| compound | symmetry | system | measured | method | result |
|---|---|---|---|---|---|
| AsOCl3 | No. 36 | - | - | rev-vdW-DF2 | calculated least direct gap 2.73 eV |
| tetragonal molybdenum monoboride | - | - | Young's modulus = 345 GPa (α, 298 K) | r²SCAN | shear modulus 216.9 GPa; Young's modulus 532 GPa |
| AlN (aluminum nitride) | - | - | band gap = 6.2 eV (wurtzite, 300 K, direct) | HSEsol | calculated band gap 5.68 eV |
| Mn5O8 | No. 12 | element: Mn | - | PBEsol+U+V (U and V by linear response) | band gap by PBEsol+U+V 1.88 eV |
| CrCaF4 | No. 140 | - | - | r2SCAN+U | volume 13.0 Å³/atom |
| rock-salt TaC | Fm-3m | - | density = 14800 kg/m³ (rock salt), cohesive energy = 1635 kJ/mol (B1) | GGA-PBE | density 14.30 g/cm³; energy above competing phases -10 meV/atom; cohesive energy 8.59 eV/atom; states at Fermi level 0.32 per eV per atom |
| Sr5As3H | P63/mcm | - | - | G0W0@r2SCAN | calculated excess of the least direct gap over the band gap by G0W0, before the exciton 0.04 eV |
| K2ZrP2O8 | No. 164 | - | - | r2SCAN+rVV10 | formation energy -2.83 eV/atom |
| K2Ti6O13 (potassium hexatitanate) | No. 12 | - | - | r2SCAN+rVV10 | calculated band gap 3.11 eV |
| Bi3Te3BrCl2 | No. 157 | - | - | HSE | calculated least direct gap 1.82 eV |
| RhMnAs | No. 62 | transition: Curie | - | PBE force theorem, mean field | mean-field Curie temperature by the force theorem 717 K |
| RbPdAuS2 | Fddd | no spin | - | r2SCAN+rVV10 | formation energy -0.70 eV/atom |